{"compound": "LiSr3As2H", "space_group": "Pnma", "method": "r²SCAN", "C11 [GPa]": 92.5, "C12 [GPa]": 21.9, "C13 [GPa]": 20.2, "C22 [GPa]": 91.6, "C23 [GPa]": 22.4, "C33 [GPa]": 66.8}